1. Lu3AgO6 in P-1: HSE12 (remark: doubtful) hole mass (harmonic mean over directions) 1.267 m_e
2. KNa7Se4 in P-43m: PBEsol (remark: doubtful) hole mass (harmonic mean over directions) 0.914 m_e
3. NaC2Se2 in C2/m: TASK hole mass (harmonic mean over directions) 0.421 m_e
4. CsRbSrSe2O8 in R3m: WC (remark: doubtful) hole mass (harmonic mean over directions) 4.000 m_e
5. BaAu2Te2 in I4/mmm: r2SCAN hole mass (harmonic mean over directions) 0.523 m_e
6. Cs5HBr4 in C2/m: PBEsol (remark: doubtful) hole mass (harmonic mean over directions) 1.993 m_e
7. RbNaSe in P4/nmm: AM05 hole mass (harmonic mean over directions) 1.188 m_e
8. Mg2Al2Se3Te2 in P-3m1: SCAN hole mass (harmonic mean over directions) 0.699 m_e
9. CsAuZnTe2 in Cmme: optB88-vdW hole mass (harmonic mean over directions) 0.526 m_e
10. Hg2Zn3Se5 in R3m: r2SCAN (remark: doubtful: the gap is so narrow that the bands may be inverted) hole mass (harmonic mean over directions) 0.109 m_e
11. Mg4ZnCdSe6 in P1: PBEsol hole mass (harmonic mean over directions) 0.403 m_e, shear modulus (Hill average) 16.51 GPa, Young's modulus (Hill average) 44.65 GPa, highest zone-centre vibration of the computed cell 295.1 cm⁻¹, energy of mixing from Mg2CdSe3 and Mg2ZnSe3 in the Cc structure 2.272 meV/atom, Poisson's ratio (Hill average) 0.353
12. Cs2AgIrCl6 in P-3m1: MS-PBEl hole mass (harmonic mean over directions) 2.710 m_e